First-principles data

Task: estimate the DFT (r2SCAN) result for tetragonal ordered CuIn$_{0.5}$Al$_{0.5}$Te$_{2}$ [I$\bar{4}$].
Answer: lattice thermal conductivity along a at 300 K by the Boltzmann equation in r2SCAN 7.62 W/(m K), lattice thermal conductivity along b at 300 K by the Boltzmann equation in r2SCAN 7.62 W/(m K), lattice thermal conductivity along c at 300 K by the Boltzmann equation in r2SCAN 7.12 W/(m K), free path beyond which half of the heat is carried at 300 K by the Boltzmann equation in r2SCAN 158.7 nm, mean lattice thermal conductivity with one isotope of each element at 300 K by the Boltzmann equation in r2SCAN 7.56 W/(m K) and share of the heat-carrying phonons' scattering that is by four-phonon collisions at 300 K by the Boltzmann equation in r2SCAN 15.2 %

Q: What does AMSET without the carriers' screening of phonons (r2SCAN's bands fitted to HSE06's, with spin-orbit coupling) give for triclinic Fe$_{3}$Al$_{2}$Si$_{3}$ [P$\bar{1}$]?
A: The mobility of holes at 600 K by AMSET is 57 cm²/(V s), the peak power factor with holes at 600 K by AMSET is 25.3 μW/(cm K²), the Seebeck coefficient with 10¹⁹ holes per cm³ at 600 K by AMSET is 367 μV/K, the peak figure of merit with holes at 600 K for an assumed lattice is 0.92, the mobility of holes at 600 K by AMSET along the second-best axis is 55 cm²/(V s) and the rate at which polar phonons scatter holes in the pure crystal at 600 K is 43.3 per ps.

Q: What does AMSET (r2SCAN's bands fitted to HSE06's, with spin-orbit coupling) give for tetragonal MgGeP$_{2}$ [I$\bar{4}$2d] (temperature: 300, bands: hse06, carriers: holes, doping: 19)?
A: The mobility of holes at 300 K by AMSET is 286 cm²/(V s), the mobility of holes at 300 K by AMSET along the second-best axis is 194 cm²/(V s), the share of polar phonons in the pure crystal's scattering of holes at 300 K is 92 %, the rate at which polar phonons scatter holes in the pure crystal at 300 K is 12.3 per ps, the mobility with 10¹⁹ holes per cm³ at 300 K by AMSET is 113 cm²/(V s) and the conductivity with 10¹⁹ holes per cm³ at 300 K by AMSET is 181 S/cm.

Task: estimate the r2SCAN+rVV10 result for LaSbTe [Pnma].
Answer: volume 31.6 Å³ per atom